Computed values

Within PBE, Rh$_{3}$Te$_{2}$ (space group #63) is found to have an incompressibility of 149 GPa.
LaCuCdAs2 (space group P3m1) was studied in r²SCAN+rVV10, where its incompressibility equals 64 GPa.
ZrTi$_{2}$Nb (space group #59) was studied in PBE, where its incompressibility equals 111 GPa.
Nb$_{2}$Re$_{2}$N$_{3}$ (space group #194) was studied in PBE, where its incompressibility equals 345 GPa.
ScSiTe$_{3}$ (space group #148) was studied in r²SCAN+rVV10, where its incompressibility equals 26 GPa.
TaW6Os2Ga (space group R3m) was studied in r2SCAN, where its incompressibility equals 305 GPa.
Within PBE, spinel HgCr$_{2}$O$_{4}$ is found to have an incompressibility of 158 GPa.
Tl$_{2}$TeCl$_{6}$ (space group #225) was studied in r²SCAN+rVV10, where its incompressibility equals 23 GPa.